Calculated properties

MgTaIr2 (Fm-3m) by LAK => density of states within about 0.2 eV of the Fermi energy 0.901 states/eV per atom, average Fermi velocity 3.272 10⁵ m/s
VMgN2 (R-3m) by LDA => density of states within about 0.2 eV of the Fermi energy 0.579 states/eV per atom, average Fermi velocity 2.975 10⁵ m/s